Computed values

crystal; space group; case; theory; remark; result
MnNbRh2; P4/mmm; lattice parameters set to MnVRh2 values; DFT-PBEsol; -; "density of states within about 0.4 eV of the Fermi level 1.035 states/eV per atom; spin polarisation near the Fermi level 11.06 %; largest spin moment on one atom 2.752 μB"
Cu8Ag3; C2/m; -; DFT-PBEsol; -; density of states within about 0.4 eV of the Fermi level 0.290 states/eV per atom
GeSi10C3; R3m; -; r2SCAN+rVV10; -; density of states within about 0.4 eV of the Fermi level 0.117 states/eV per atom
La2IrO5; I4/m; +0.8% isotropic strain within the (100) plane; optB88-vdW; -; density of states within about 0.4 eV of the Fermi level 0.618 states/eV per atom
Nb2MoReSe8; P3m1; -; DFT (r2SCAN); -; density of states within about 0.4 eV of the Fermi level 0.507 states/eV per atom
Ag3Rh3Ir6Al4; Cm; P = 2 GPa; DFT (r2SCAN); -; density of states within about 0.4 eV of the Fermi level 0.801 states/eV per atom
Cd4Mn6TeS3Se6; Pm; lattice parameters set to Cd4Zn6TeS3Se6 values; DFT-PBEsol; -; "density of states within about 0.4 eV of the Fermi level 0.298 states/eV per atom; spin polarisation near the Fermi level -38.03 %; largest spin moment on one atom 4.247 μB"
Fe6IrPtAl8; I4/mmm; -; vdW-DF-C09; -; "density of states within about 0.4 eV of the Fermi level 0.838 states/eV per atom; spin polarisation near the Fermi level -47.09 %; largest spin moment on one atom 0.733 μB"
ScTi3Bi2P2; P3m1; 24% unlike-species pairs, P3m1 ordering; DFT (LDA); doubtful: a label or description may not fit the structure that was computed; density of states within about 0.4 eV of the Fermi level 0.667 states/eV per atom
Ti2Co8Zn3InGa2; I4/mmm; -; WC; -; density of states within about 0.4 eV of the Fermi level 0.515 states/eV per atom
Sc4Hf2TlIn; P4/mmm; +1.5% isotropic strain within the (001) plane; r2SCAN+SOC; -; density of states within about 0.4 eV of the Fermi level 0.943 states/eV per atom
Ni4Au2CuAgPb8; C2/m; -; r2SCAN+SOC; -; density of states within about 0.4 eV of the Fermi level 0.550 states/eV per atom
V2CrMo3Mn6; I4mm; P = 3 GPa; DFT (r2SCAN); -; density of states within about 0.4 eV of the Fermi level 0.971 states/eV per atom
Fe6IrPdAl8; I4/mmm; -; vdW-DF-C09; -; "density of states within about 0.4 eV of the Fermi level 0.853 states/eV per atom; spin polarisation near the Fermi level -48.47 %; largest spin moment on one atom 0.813 μB"
silver bismuth telluride; R-3m; R-3m before relaxation; WC; -; density of states within about 0.4 eV of the Fermi level 0.236 states/eV per atom
Sc4CSeS2; P-1; -1.2% isotropic strain within the (001) plane; DFT-PBEsol; -; "density of states within about 0.4 eV of the Fermi level 0.312 states/eV per atom; energy relative to the unstrained cell 3.299 meV/atom; mean in-plane stress, positive in tension -2.695 GPa"